Calculated properties

| Crystal | Space group | Method | Result | observed |
|---|---|---|---|---|
| monoclinic Pb3BaF12 | Cm, no. 8 | r²SCAN+rVV10 | theoretical density 7.37 g/cc; formation energy ΔEcp relative to the most competing phases 9 meV atom⁻¹; cohesive energy (E_coh) 4.06 eV/atom | - |
| LaCo4Ge3P9 | R3 | r2SCAN | theoretical density 5.81 g/cc; cohesive energy (E_coh) 4.38 eV/atom; density of states at the Fermi energy 0.011 per eV per atom | - |
| orthorhombic NiW2B2 | Immm, no. 71 | r2SCAN | theoretical density 14.54 g/cc; formation energy ΔEcp relative to the most competing phases -36 meV atom⁻¹; cohesive energy (E_coh) 7.05 eV/atom; density of states at the Fermi energy 0.29 per eV per atom | - |
| hexagonal BiRhDy | P-62m, no. 189 | r2SCAN | theoretical density 11.88 g/cc; formation energy ΔEcp relative to the most competing phases -25 meV atom⁻¹; density of states at the Fermi energy 0.49 per eV per atom | - |
| orthorhombic Ni3Cs2S4 | Fddd, no. 70 | r2SCAN | theoretical density 4.28 g/cc; formation energy ΔEcp relative to the most competing phases -105 meV atom⁻¹; cohesive energy (E_coh) 3.91 eV/atom | - |
| monoclinic TiO(SO4) (titanyl sulfate) | P21/c, no. 14 | r²SCAN+rVV10 | theoretical density 3.24 g/cc; formation energy ΔEcp relative to the most competing phases 23 meV atom⁻¹; cohesive energy (E_coh) 5.42 eV/atom | TiO(SO4) (orthorhombic, Pmn21): density = 2.96 g/cm³ |
| monoclinic Pb2CO3F2 | C2, no. 5 | r²SCAN+rVV10 | theoretical density 7.29 g/cc; formation energy ΔEcp relative to the most competing phases 50 meV atom⁻¹; cohesive energy (E_coh) 4.92 eV/atom | - |
| tetragonal Nb3H | I-4m2, no. 119 | r2SCAN | theoretical density 8.13 g/cc; formation energy ΔEcp relative to the most competing phases 33 meV atom⁻¹; cohesive energy (E_coh) 5.53 eV/atom; density of states at the Fermi energy 0.82 per eV per atom | - |
| orthorhombic Bi2Ba2Te | Immm, no. 71 | r²SCAN+rVV10 | theoretical density 6.88 g/cc; cohesive energy (E_coh) 3.50 eV/atom; density of states at the Fermi energy 0.267 per eV per atom | - |
| monoclinic Ti2ZrBa3O9 | Cm, no. 8 | r2SCAN | theoretical density 6.10 g/cc; formation energy ΔEcp relative to the most competing phases 5 meV atom⁻¹; cohesive energy (E_coh) 6.58 eV/atom | - |
| monoclinic Y2O4 | C2/m, no. 12 | r²SCAN+rVV10 | theoretical density 5.26 g/cc; formation energy ΔEcp relative to the most competing phases -16 meV atom⁻¹; cohesive energy (E_coh) 6.64 eV/atom | - |
| LiBi | Pnma | r²SCAN+rVV10 | theoretical density 7.48 g/cc; formation energy ΔEcp relative to the most competing phases 56 meV atom⁻¹; cohesive energy (E_coh) 2.44 eV/atom; density of states at the Fermi energy 0.39 per eV per atom | LiBi (tetragonal, P4/mmm): density = 7.43 g/cm³ (X-ray) |
| monoclinic NbCsB2O6 | Cm, no. 8 | r2SCAN | theoretical density 3.83 g/cc; formation energy ΔEcp relative to the most competing phases -17 meV atom⁻¹; cohesive energy (E_coh) 6.37 eV/atom | - |
| hexagonal ZnBaLi8 | P-6, no. 174 | PBEsol | theoretical density 1.80 g/cc; density of states at the Fermi energy 0.63 per eV per atom | - |
| cubic MgNa6Cl8 | Fm-3m, no. 225 | r2SCAN | theoretical density 2.13 g/cc; formation energy ΔEcp relative to the most competing phases -5 meV atom⁻¹; cohesive energy (E_coh) 3.35 eV/atom | - |
| triclinic Rh7Zr11 | P1, no. 1 | r2SCAN | theoretical density 8.29 g/cc; cohesive energy (E_coh) 6.21 eV/atom; density of states at the Fermi energy 0.882 per eV per atom | - |
| hexagonal Al2GaMg6 | P-62m, no. 189 | r2SCAN | theoretical density 2.48 g/cc; formation energy ΔEcp relative to the most competing phases 20 meV atom⁻¹; cohesive energy (E_coh) 2.30 eV/atom; density of states at the Fermi energy 0.34 per eV per atom | - |
| KLuS2 | R-3m | r2SCAN | theoretical density 4.68 g/cc; formation energy ΔEcp relative to the most competing phases -185 meV atom⁻¹; cohesive energy (E_coh) 4.91 eV/atom | - |
| monoclinic CuCa2LiSb4 | Pm, no. 6 | r²SCAN+rVV10 | theoretical density 5.44 g/cc; formation energy ΔEcp relative to the most competing phases 61 meV atom⁻¹; cohesive energy (E_coh) 3.32 eV/atom; density of states at the Fermi energy 0.39 per eV per atom | - |
| tetragonal NbLi2NaS4 | I-42m, no. 121 | r2SCAN | theoretical density 2.29 g/cc; cohesive energy (E_coh) 4.13 eV/atom | - |
| HfS2 | Fd-3m | r²SCAN+rVV10 | theoretical density 5.93 g/cc; formation energy ΔEcp relative to the most competing phases 9 meV atom⁻¹; cohesive energy (E_coh) 6.08 eV/atom | HfS2 (P-3m1): density = 6.18 g/cm³ (pycnometry) |
| hexagonal Co2AgNaO4 | P-6m2, no. 187 | r²SCAN+U | theoretical density 6.41 g/cc; formation energy ΔEcp relative to the most competing phases 6 meV atom⁻¹ | - |
| Rb4K6Tl5Cl15 | Immm | r²SCAN+rVV10 | theoretical density 3.66 g/cc; formation energy ΔEcp relative to the most competing phases 16 meV atom⁻¹; cohesive energy (E_coh) 3.26 eV/atom | - |
| Ca4BN3H2 | R-3m | r2SCAN | theoretical density 2.28 g/cc; formation energy ΔEcp relative to the most competing phases 53 meV atom⁻¹; cohesive energy (E_coh) 4.41 eV/atom | - |